Simulation summary

compound, system, theory, result
alumina, "Al knock-on, corundum structure, bonded to 6 O, 190-atom cell at 0 K, kicked along [0.22 -0.47 0.25 1], 41° from pointing at a bonded neighbour, on a line that passes 0.7 Å from the Al atom 2.6 Å ahead, one trajectory after a recoil of 39.1 eV", r2SCAN molecular dynamics, distance of the struck atom from its site (at 3.36 fs) 0.55 Å; distance of the struck atom from its site (at 4.73 fs) 0.76 Å; distance of the struck atom from its site (at 7.62 fs) 1.15 Å; distance of the struck atom from its site (at 11.16 fs) 1.46 Å; distance of the struck atom from its site (at 15.93 fs) 1.65 Å; distance of the struck atom from its site (at 24.04 fs) 1.72 Å
boron nitride, "B knock-on, hexagonal BN structure, bonded to 3 N, 192-atom cell at 0 K, at r2SCAN+rVV10's lattice, kicked about 3° off [11-20], 33° from pointing at a bonded neighbour, on a line that passes 0.1 Å from the B atom 2.5 Å ahead, one trajectory after a recoil of 81 eV", r2SCAN molecular dynamics, distance of the struck atom from its site (at 2.08 fs) 0.76 Å; distance of the struck atom from its site (at 3.02 fs) 1.06 Å; distance of the struck atom from its site (at 4.75 fs) 1.58 Å; distance of the struck atom from its site (at 7.01 fs) 2.11 Å; distance of the struck atom from its site (at 10.06 fs) 2.22 Å; distance of the struck atom from its site (at 15.5 fs) 2.03 Å
disilicon dinitride oxide, "N knock-on, sinoite structure, axes c < b < a, bonded to 3 Si, 200-atom cell at 0 K, kicked along [0.24 -0.08 -1], 35° from pointing at a bonded neighbour, on a line that passes 1.0 Å from the Si atom 1.4 Å ahead, one trajectory after a recoil of 20.6 eV", r2SCAN molecular dynamics, distance of the struck atom from its site (at 292.48 fs) 2.91 Å
aluminum fluoride, "F knock-on, α-AlF3 structure, bonded to 2 Al, 176-atom cell at 0 K, kicked about 3° off [0001], 54° from pointing at a bonded neighbour, on a line that passes 0.8 Å from the F atom 4.1 Å ahead, one trajectory after a recoil of 15.7 eV", r2SCAN molecular dynamics, distance of the struck atom from its site (at 31.26 fs) 2.48 Å; distance of the struck atom from its site (at 46.49 fs) 2.87 Å; distance of the struck atom from its site (at 69.68 fs) 2.83 Å; distance of the struck atom from its site (at 103.62 fs) 2.85 Å; distance of the struck atom from its site (at 152.16 fs) 2.83 Å